Simulation summary

Q: What does r2SCAN+rVV10 give for the (101) surface of Al1 Au1 Te2 in I-42d, No. 122?
A: The surface energy is 0.32 J/m².

Q: What does r2SCAN give for Va$_{\mathrm{Al}}^{0}$ in Al4 Ni13 Pd2 Ta1 in P4/m, No. 83 (at the Al-rich extreme)?
A: The defect formation energy is 3.57 eV.

Task: estimate the r2SCAN result for the (001) surface of ordered TiSiSb$_{0.5}$As$_{0.5}$ in P4mm, No. 99.
Answer: surface energy 0.77 J/m²

Q: What does HSE06 give for Be1 S4 Zn3 in P-43m, No. 215?
A: The calculated least direct gap is 4.08 eV.